Calculated properties

Sn2Ge7Si2 (P4_2/ncm) by the study of doping limits (r²SCAN, against HSE06's band edges) → p-type doping limit relative to the valence band maximum -0.90 eV, EC − EF at the n-type doping limit -0.12 eV
Nb8HgP4Se8 (P-6m2) by r²SCAN+rVV10 → V/N 20.7 Å^3/atom
CoAcC2 (Amm2) by r²SCAN (remark: the magnetic order is undecided) → maximum on-site magnetic moment 0.24 μB, magnetic polarization J 0.00 T, unsigned degree of spin polarisation at EF 0.00 %, lowest energy among non-FM spin configurations, referenced to FM 0.0 meV per magnetic atom
Al2KO2N (Amm2) by r²SCAN+rVV10 → net magnetization 0.00 μ_B/atom
Sr3Al2N4 (Pnna) by r²SCAN+rVV10 → formation energy per atom -1.28 eV atom⁻¹
BaLu2S4 (Pnma) by r²SCAN+rVV10 → formation energy per atom -2.46 eV atom⁻¹
yttrium sesquiselenide (010) surface (Fddd) by the study of adsorption in HSE06 (starting from r²SCAN's structures) → hybrid-DFT (HSE06) adsorption energy for *O 1.16 eV, hybrid-DFT (HSE06) adsorption energy for *S -0.08 eV, HSE06 adsorption energy of O relative to that of S 1.24 eV
Cd4Ca7Sb4Te5 (P-3m1) by r²SCAN+rVV10 → calculated minimum direct band gap 1.01 eV